Computed values

formula & case & method & nearest-neighbour C_ads–Ir_surf distance [Å] & max. C-C bond length (adsorbate) [Å] \\
\hline
1,3-cyclohexadiene on the Ir(111) surface with 2.9 PF3/nm² preadsorbed & 1.03 nm² cell, chd: 1,3-cyclohexadiene & rev-vdW-DF2 & 2.15 & 1.53 \\